{"compound": "Ta(CH2)(CH3)2Cl2···CHF3 product complex formed by gas-phase abstraction from Ta(CH3)3Cl2 by CF3", "system": "doublet state", "method": "PBE0-D3(BJ)//ωB97X-D3(BJ)", "remark": "not checked against measurements", "enthalpy relative to the separated reactants at 298 K [kJ/mol]": -41.8}
{"compound": "clean (100) surface of TiN", "system": "reaction ZrCp(NMe2)3 → Zr(C5H5)(NMe2)2* + NMe2* (dissociative adsorption), surface supercell of 1.16 nm²", "method": "RPBE//r2SCAN+rVV10", "remark": "r2SCAN+rVV10 missed its lab check on barriers; a structure isn't fully relaxed; crowded by its periodic images; its electronic state is in doubt", "transition-state energy relative to the adsorbed state [eV]": 0.85, "TS energy vs. separated reactants [eV]": 2.29, "reverse reaction barrier [eV]": 1.45, "overall reaction barrier, maximum energy rise from any state to a subsequent state [eV]": 2.29}
{"compound": "diamond cubic Si", "system": "O–N complex (O_i–N_Si), net spin moment: 1 μB for charge 0, 0 μB for charge -1", "method": "r2SCAN meta-GGA", "remark": "such values missed their lab check", "E(q = 0, Req of q = -1) − E(q = 0, Req of q = 0) [eV]": 0.23, "Huang–Rhys factor S for relaxation in charge state 0 from the geometry of charge state -1": 10, "effective phonon energy at charge 0, 0/-1 configuration coordinate [meV]": 22, "E(q = -1, Req of q = 0) − E(q = -1, Req of q = -1) [eV]": 0.14, "Huang–Rhys factor S for relaxation in charge state -1 from the geometry of charge state 0": 7.3, "effective phonon energy at charge -1, 0/-1 configuration coordinate [meV]": 20}
{"compound": "amorphous ternary oxide containing indium and gallium in a mole ratio of 1 to 2", "system": "In atom (bonded to 6 O; 2.95 Å from the defect) at interstitial H (charge +1; as a hydroxyl; nearest metals Ga at 2.3 Å, In at 2.4 Å, In at 2.6 Å, Ga at 2.7 Å and In at 2.9 Å)", "method": "HSE06 on r2SCAN geometries", "remark": "such values missed their lab check, which had only other elements; a learned potential made the glass", "¹¹⁵In quadrupolar coupling constant C_Q [MHz]": 226}
{"compound": "zinc-blende GaAs", "system": "Ga–Ga complex (Ga_As–Ga_As), charge 0, spin 1, about Cs symmetry, nucleus: Ga with 4 Ga at 2.40 to 2.57 Å, part of the defect and with the most spin, mean of 2 alike", "method": "r2SCAN on HSE06 geometries", "remark": "the ground state is unsure; the isotropic part lacks core polarization; in a test radical the isotropic part was over 25% off the all-electron value", "isotropic hyperfine parameter a(⁶⁹Ga) [MHz]": -60.3, "dipolar hyperfine coupling T(⁶⁹Ga) (A∥ = A_iso + 2T) [MHz]": 39.1}
{"compound": "adsorbed Ru(acac)2(CO)2 → adsorbed Ru(CH3C(O)CHC(CH2)O)(acac)(CO)2 + adsorbed H on Ru(10-15) pre-covered by CH3 at 4.1 nm⁻²", "system": "1.69 nm² cell, acac: acetylacetonate", "method": "rev-vdW-DF2", "remark": "this method missed its lab check on clean surfaces' barriers", "energy barrier for the surface reaction from the adsorbed initial state [eV]": 0.76}
{"compound": "monolayer of MoS2, then modified (S replaced by 2 O: 2.9 per nm²)", "system": "recoil ejection of S from the surface, S atom 2.17 Å below the topmost atom, with 4 S-Mo bonds to the surface, recoil along the outward surface normal, 1.40 nm² cell, 0 K", "method": "r2SCAN+rVV10 on r2SCAN geometries", "remark": "not checked against measurements", "single-point removal energy of neutral S with no geometry optimization [eV]": 6.00}
{"compound": "bare TiSi2 (001) substrate (C54 phase)", "system": "Br atom (bonded to Ti, and to Ti of the surface; Br-Ti 2.52 Å, Br-surface Ti 2.58 Å; one of 2 alike) of intact adsorbed TiBr4, areal coverage of 0.64 per square nanometer", "method": "r2SCAN ΔSCF on r2SCAN+rVV10 geometries", "remark": "its lab check passed, but had no case like this; the thin slab distorts; the surface is metastable, as it has a lower form; partly dissociated, with a bond stretched by over 18%", "Br 3d5/2 BE (vs. EF, one-point calibration to experiment) [eV]": 69.45}
{"compound": "bare Cu2O (111) substrate", "system": "surface Cu atom (bonded to H and O, and to 2 Si of the adsorbate; 0.1 Å below the adsorbate-free surface's top heavy atom) beside reacted Si2H6 (split into SiH3 (on Cu and O) and SiH3 (on Cu)), areal coverage of 0.81 per square nanometer", "method": "PBEsol ΔSCF on r2SCAN+rVV10 geometries", "remark": "its lab check passed, but had no case like this; another termination may be more stable; the surface is metastable, as it has a lower form; includes a rearrangement of the slab; its calibration, in a metal, may not carry over; other products may be lower; less sure for a transition metal in a compound", "Cu 2p3/2 BE (vs. E_vac of the adsorbate-free surface, one-point calibration to experiment) [eV]": 938.33}
{"compound": "ordered GeSe0.25S0.75", "space_group": "P-1, #2", "system": "Ca replacing Ge, ordered alloy, Wyckoff position 2i, coordinated by 3 S at an average distance of 2.44 Å", "method": "HSE06 hybrid DFT", "only thermodynamically stable charge state [e]": 0.00}
{"compound": "substitutional gallium (Ga_Hf) near the interface in an amorphous HfO2-on-InGaZnO4 stack, both layers amorphous", "system": "2.0 Å deep in the a-HfO2 layer measured from interface 2, bonded to 6 O", "method": "HSE06 hybrid DFT", "remark": "one site in one model; shallow levels aren't counted", "energetically favored charge state with the Fermi level at the top of the valence band of amorphous InGaZnO4 [e]": 1, "stable charge state with the Fermi level at the conduction band minimum of a-InGaZnO4 [e]": -1}
{"compound": "bare W(110)", "system": "Si atom (in SiH; bonded to H, and to 3 W of the surface) of the adsorbed product of the step SiH3(NiPr2) → SiH3* + NiPr2*, coverage 0.88 per nm²", "method": "r2SCAN ΔSCF on r2SCAN+rVV10 geometries", "remark": "its lab check passed, but had no case like this; the product may have lower forms", "Si 2p3/2 BE (vs. EF, one-point calibration to experiment) [eV]": 99.73}